crystal	space group	case	functional	remark	result
HfSiO4	I41/amd	Si on Hf's site next to a vacancy of Hf, in its lowest form at each charge	DFT-HSE06	not checked against measurements	transition level above valence band (-1/-2) 1.49 eV; pressure coefficient of the transition level's height above the valence band (-1/-2) 13 meV/GPa; pressure coefficient of the transition level's depth below the conduction band (-1/-2) 12 meV/GPa
fully strained Al<sub>0.25</sub>Ga<sub>0.75</sub>N epilayer on GaN(0001)	-	N atom (bonded to 1 Al at 1.87 Å and 3 Ga at 1.93 to 1.99 Å; 3.3 Å from the defect's centre; 1.1 Å into the Al0.25Ga0.75N from the interface at the Ga face (0001) of GaN) at an N vacancy (charge -1; 1.6 Å into the GaN from the interface at the Ga face (0001) of GaN) in a stack	r²SCAN ΔSCF on HSE06 geometries	atoms' shifts narrowly missed their lab check; one small model of the interface; the alloy is an ordered stand-in	core-level N 1s binding-energy shift (relative to the same atom without the defect) -0.72 eV
α-cristobalite SiO<sub>2</sub>(101) slab with 4.9 single Si–OH groups per square nanometer of surface	-	reaction O-SiMe(NMe2)2* + H2O → O-SiMe(NMe2)(OH)* + HNMe2 (co-reactant's ligand exchange; following O-H* + SiMe(NMe2)3 → O-SiMe(NMe2)2* + HNMe2; the grafted Si is bonded to one O of the surface), lateral cell size 1.63 nm²	RPBE//r²SCAN+rVV10	not checked against measurements; includes a rearrangement after desorption; the by-product is still bonded	desorption energy of the gaseous product -1.21 eV
C<sub>2</sub>H<sub>5</sub>* → CH<sub>3</sub>* + CH<sub>2</sub>* on the Mo/Si-terminated tetragonal MoSi<sub>2</sub>(110) surface	-	-	rev-vdW-DF2	-	C-C distance in the transition state (breaking bond) 2.06 Å; magnitude of the transition state's imaginary frequency (rigid slab) 630 cm-1; net Bader charge on the adsorbate in the transition state -0.86 e; zero-point correction to the forward barrier -0.08 eV
C on Si's site near the interface of SiO2 on 4H-SiC(1-100)	-	1.3 Å into the amorphous SiO2 from interface 1, at a site bonded to 4 O	DFT-HSE06	one site in one model; shallow levels aren't counted	stable charge across the gap of 4H-SiC 0.00 e
zinc-blende BP	F-43m	Sr on B's site	DD-RSH-CAM	not converged with the cell's size; this method missed its lab check on levels	zero phonon line (hole capture at charge -1) 1.07 eV
amorphous oxide with a metal composition of In:Ga:Zn = 5:1:3	-	O atom (neighbours Zn at 1.92 Å (which has 4 O), Zn at 1.97 Å (4 O), Zn at 2.00 Å (4 O), In at 2.32 Å (6 O)), quenched sample no. 5, free of defects, convolved with a 1 eV broadening function, energies calibrated on the observed peak of ZnO	r²SCAN with half a core hole	not checked against measurements; a learned potential made the glass	peak cross-section of the O K-edge absorption (1st of 4 peaks) 1.18 Mb; peak cross-section of the O K-edge absorption (2nd of 4 peaks) 1.17 Mb; peak cross-section of the O K-edge absorption (3rd of 4 peaks) 0.65 Mb; peak cross-section of the O K-edge absorption (4th of 4 peaks) 0.50 Mb
*SiH<sub>3</sub>SiH decomposition to *SiH<sub>3</sub> + *SiH over the Ni/Si-terminated (010) facet of NiSi (lattice constants b < a < c)	-	-	r²SCAN+rVV10//rev-vdW-DF2	the same calculation in rev-vdW-DF2 missed its lab check; the saddle has no imaginary mode on a rigid slab; the saddle is mainly another motion than the bond's breaking	activation barrier from the adsorbed reactant 0.58 eV
aqueous reaction SiF<sub>3</sub>-NHSiF<sub>3</sub> + HF<sub>2</sub>⁻ (Si–N scission, SiN_x cluster model)	-	3 added explicit waters, c(etchant) = 1 mol/L, along the associative path	PBE0-D3(BJ)/SMD//B3LYP-D4	this method missed its lab check; ωB97M-V's Si-N barriers are far below those from measured etch rates	Gibbs energy barrier at 25 °C (largest rise from the reactants or any minimum reached first) 42.9 kJ/mol; log10 of the Eyring rate per bond in s⁻¹ (25 °C, 1 mol/L of etchant) 5.3
gaseous Al(MeCp)Me	-	name: methyl(methylcyclopentadienyl)aluminium	G0W0@ωB97X-D3(BJ)//ωB97X-D3(BJ)	not checked against measurements	binding energy of occupied level 13 (counted from the highest, with levels of like energy grouped) 15.1 eV; binding energy of occupied level 14 (counted from the highest, with levels of like energy grouped) 16.9 eV; binding energy of occupied level 15 (counted from the highest, with levels of like energy grouped) 18.0 eV; binding energy of occupied level 16 (counted from the highest, with levels of like energy grouped) 21.4 eV; binding energy of occupied level 17 (counted from the highest, with levels of like energy grouped) 21.6 eV; binding energy of occupied level 18 (counted from the highest, with levels of like energy grouped) 22.6 eV
rutile tin dioxide	-	C on the O site, spin magnetic moments of 0 and 1 μB in charge states 0 and -1, respectively	DFT-HSE06	one charge is never the lowest (negative U); a lower electronic state was found; such barriers missed their lab check, and real ones can be far lower	classical capture barrier from the configuration-coordinate curves (electron capture at charge 0) 0.00 eV; Marcus capture barrier (electron capture at charge 0) 0.00 eV; classical capture barrier from the configuration-coordinate curves (hole capture at charge -1) 0.56 eV; Marcus capture barrier (hole capture at charge -1) 0.50 eV
amorphous oxide with a metal composition of In:Ga:Zn = 4:1:1	-	O atom (bonded to 2 In and 1 Zn; 1.89 Å from the defect) at interstitial H (charge -1; as a hydroxyl; nearest metals In at 2.5 Å, In at 2.5 Å, Zn at 2.5 Å, In at 2.8 Å and In at 3.0 Å)	LAK on r²SCAN geometries	such values missed their lab check; a learned potential made the glass; metals trap two of the electrons, and in HSE06 such forms are almost never as stable as charge +1; includes a lasting rearrangement of the glass	quadrupole coupling C_Q of ¹⁷O 3.33 MHz
(0001)-oriented wurtzite Al<sub>0.67</sub>Sc<sub>0.33</sub>N between shorted (110)-oriented molybdenum electrodes	-	8 cation planes thick, ordered alloy with zigzag chains of the rarer cation, bcc Mo strained to fit the film, abrupt single-domain model, with Pt in place of the metal of the electrode's first plane at its top interface, polarized away from the top interface	r²SCAN+rVV10	the same calculation in HSE06 missed its lab check; an electrode reconstructed	electron barrier (interface that the polarization points away from) 1.89 eV; electron barrier (interface that the polarization points toward) 1.34 eV; hole barrier (interface that the polarization points away from) 1.27 eV; hole barrier (interface that the polarization points toward) 1.82 eV
ordered Hf<sub>0.5</sub>Zr<sub>0.5</sub>O<sub>2</sub>	Pc	complex formed by Ga on the Hf site and W on the Hf site, polar orthorhombic phase, Hf and Zr in alternate (001) planes, charge 0, spin 1/2, about C1 symmetry, nucleus: Zr with 7 O at 2.06 to 2.27 Å, 3.39 Å from the atom with the most spin	DFT-HSE06	hardly checked against measurements for such a metal; the isotropic part lacks core polarization	axial ⁹¹Zr hyperfine coupling b (A∥ = a + 2b) -0.76 MHz
boron and lanthanum co-doped AlN, hexagonal BN-like polymorph with planarity enforced, 8.33% and 8.33% of cation sites respectively	-	fully relaxed Al<sub>40</sub>B<sub>4</sub>La<sub>4</sub>N<sub>48</sub> supercell, one special quasi-random structure	DFT-r2SCAN	not checked against measurements	lattice constant a 3.361 Å; lattice constant c 4.332 Å
amorphous oxide with a metal composition of In:Ga:Zn = 2:1:2	-	O atom (neighbours Zn at 1.89 Å (which has 3 O), In at 2.05 Å (5 O), In at 2.13 Å (5 O); H at 2.23 Å; 1.83 Å from the defect) at an O vacancy with one H 3.5 Å away (charge -1; as H on metal; the missing O was bonded to 1 In, 1 Ga and 1 Zn; the metals nearest to the vacant site are Zn at 1.7 Å, In at 1.9 Å, In at 2.4 Å, Zn at 3.3 Å and In at 3.4 Å)	HSE06 on r²SCAN geometries	such values missed their lab check; a learned potential made the glass; it may ionize in a larger cell; metals trap two of the electrons, and in HSE06 such forms are almost never as stable as charge +1	quadrupole coupling C_Q of ¹⁷O 3.44 MHz; field-gradient asymmetry η 0.43